With r²SCAN+rVV10, we obtain for zinc sulfide (10-10) [P63mc] [4H polytype]/aluminum niobate (001) [C2/m] a W_sep of 0.554 J/m², a minimum interfacial distance of 2.05 Å and an interface dipole Δ of 0.655 eV. With r²SCAN+rVV10, we obtain for C2/m Ga2O3(100) on F-43m SiC(110) a W_sep of 2.32 J/m², a minimum interfacial distance of 1.64 Å and an interface dipole Δ of -1.13 eV. Calculations on neodymium niobate (110) [C2/c]/tin dioxide (100) [P42/mnm] with r²SCAN+rVV10 yield a W_sep of 1.30 J/m², a minimum interfacial distance of 2.05 Å and an interface dipole Δ of -2.27 eV. Calculations on AlGaAs2 (112) [P-4m2] [zincblende (110)]/tin diselenide (0001) [P-3m1] with r²SCAN+rVV10 yield a W_sep of 0.240 J/m², a minimum interfacial distance of 2.39 Å and an interface dipole Δ of -0.578 eV. Calculations on tin disulfide (0001) [P-3m1]/arsenic telluride (001) [C2/m] with r²SCAN+rVV10 yield a W_sep of 0.232 J/m², a minimum interfacial distance of 3.20 Å and an interface dipole Δ of 0.473 eV. With r²SCAN+rVV10, we obtain for strontium oxide (100) [Fm-3m]/zirconia (100) [P42/nmc], fit 3 a W_sep of 1.91 J/m², a minimum interfacial distance of 2.22 Å and an interface dipole Δ of -2.42 eV. Calculations on barium fluoride (110) [Fm-3m]/aluminum niobate (110) [C2/m], fit 2 with r²SCAN+rVV10 yield a W_sep of 1.16 J/m², a minimum interfacial distance of 1.86 Å and an interface dipole Δ of -1.62 eV. Calculations on hafnium monosilicide (210) [Pnma]/boron nitride (100) [F-43m] with r²SCAN+rVV10 (remark: this method failed a lab check: work of separation) yield a W_sep of 2.99 J/m². Calculations on yttrium phosphide (100) [Fm-3m]/tin(IV) fluoride (001) [I4/mmm] with r²SCAN+rVV10 (remark: this method failed a lab check: work of separation) yield a W_sep of 0.961 J/m². Calculations on magnesium (0001) [P63/mmc]/Ti2AlN (0001) [P63/mmc] with r²SCAN+rVV10 yield a W_sep of 2.66 J/m², a minimum interfacial distance of 2.77 Å and a ΔΦ (film relative to the substrate) of -1.03 eV. With r²SCAN+rVV10, we obtain for sodium antimonide (10-10) [P63/mmc]/Zn2PN3 (100) [Cmc21] a W_sep of 0.712 J/m², a minimum interfacial distance of 2.23 Å and an interface dipole Δ of -1.00 eV. Calculations on cadmium sulfide (110) [F-43m]/barium titanate (010) [Amm2] with r²SCAN+rVV10 yield a W_sep of 1.17 J/m², a minimum interfacial distance of 2.55 Å and an interface dipole Δ of 1.03 eV. Calculations on Fm-3m KBr(100) on Pnma GeSe(100) with r²SCAN+rVV10 yield a W_sep of 0.293 J/m², a minimum interfacial distance of 3.31 Å and an interface dipole Δ of -0.527 eV. Calculations on yttrium monosilicide (111) [Cmcm]/zinc sulfide (110) [F-43m] with r²SCAN+rVV10 (remark: this method failed a lab check: work of separation) yield a W_sep of 1.35 J/m². With r²SCAN+rVV10, we obtain for zinc fluoride (100) [P42/mnm]/lead tetrafluoride (001) [I4/mmm] a W_sep of 0.429 J/m², a minimum interfacial distance of 2.02 Å and an interface dipole Δ of -1.21 eV. Calculations on I41/a BaWO4(001) on Cmcm Sr3Sn2O7(100) with r²SCAN+rVV10 yield a W_sep of 0.906 J/m², a minimum interfacial distance of 2.44 Å and an interface dipole Δ of 1.46 eV.